First-principles data

T2-W₅SiB₂
functional: r²SCAN
E_form: -0.3 eV per atom

sodium calcium niobium sulfide NaCa₄Nb₃S₁₂ in P2₁/c, monoclinic
functional: r²SCAN
energy relative to competing phases: 68 meV atom⁻¹

lanthanum thorium beryllium silicide LaThBe₂Si₂ in P-3m1, trigonal
functional: r²SCAN
E_form: -0.7 eV per atom

TiO2 in Pmmn
functional: r2SCAN+rVV10
density: 4.03 g/cc
energy relative to competing phases: 69 meV atom⁻¹
cohesive energy per atom: 6.85 eV per atom
experiment: TiO2 (rutile, P42/mnm): density 4260 kg/m³ (298 K), cohesive energy 6.5805 eV per atom (0 K)

magnesium iridium hydride Mg₃Ir₂H₅ in Cm, monoclinic
functional: linear response in PBEsol
electron-phonon coupling constant λ: 0.34

cesium molybdenum rhenium oxide Cs₄Mo₃Re₂O₁₈ in C2/c, monoclinic
functional: r²SCAN
ε(0): 6

Tl2CoFeO6 in R3
functional: r2SCAN+U
net magnetization: 0.5 μB/atom

zirconium telluride Zr₃Te₂ in I4/mmm, tetragonal
functional: r2SCAN+rVV10
computed band gap: 0.0 eV

K₂SiAs₂ in Ibam, orthorhombic, temperature: 300, grain: 50
functional: Boltzmann equation in PET-MAD, on a structure that the potential relaxed and DFT didn't
off-diagonal share of the lattice thermal conductivity at 300 K in an MLIP-based BTE calculation: 7 %
4ph share of the total scattering rate of heat-carrying phonons at 300 K (phonon BTE with an ML potential): 12 %
MFP below which phonons contribute 50% of κ_lat at 300 K (ML potential, BTE): 12.8 nm
κl,avg (grain size 50 nm, 300 K, MLIP-BTE): 1.05 W/(m K)

TlTaF6 in R-3
functional: r²SCAN
density: 6.38 g/cc
energy relative to competing phases: -50 meV atom⁻¹
cohesive energy per atom: 5.12 eV per atom

In2MoS2 in R3m
functional: r2SCAN+rVV10
net magnetization: 0.0 μB/atom

Zr6CoAl2 in P-62m
functional: GGA-PBEsol
density: 6.24 g/cc
density of states at the Fermi level: 1.23 per eV per atom
experiment: density 6.08 g/cm³ (β1-K2UF6 type, X-ray density, X-ray powder diffraction)

potassium yttrium palladium arsenide KYPd₂As₂ in P6₃/mmc, hexagonal
functional: a learned potential, harmonic, on a structure that the potential relaxed and DFT didn't
frequency of the softest zone-centre optic mode with a machine-learning interatomic potential (negative when imaginary): 26 1/cm
highest zone-centre mode wavenumber from an ML force field neglecting LO/TO splitting: 235 1/cm
phonon ω_min over cell-doubling q (ML potential, < 0 if imaginary): -30 1/cm
frequency of the most unstable phonon mode with a machine-learned interatomic potential (negative, or 0 if all modes are stable): -30 1/cm
phonon ω_max (MLIP): 249 1/cm

NbOF2 in C2, gap: HSE06, wavelength: 589, thickness: 500
functional: r2SCAN with independent particles and HSE06's gap, where absorption reaches 1 per μm
remark: by direct transitions alone, 0.09 eV above the indirect gap
threshold energy hν for an absorption coefficient of 1 per micron: 1.54 eV

lead gallium niobium oxide Pb₂GaNbO₆ in R3, rhombohedral
functional: r²SCAN
density: 8.82 g/cc
energy relative to competing phases: 42 meV atom⁻¹
cohesive energy per atom: 5.24 eV per atom

intermetallic CsNaHg₄ in P6/mmm, hexagonal
functional: r²SCAN
volume per atom: 33 Å3/atom